Calculated properties

GaAs, Cu-B pair (Cu_Ga–B_Ga) | r2SCAN | ΔE relative to the closest pair (lowest found, q = -2, d = 5.67 Å) 0.03 eV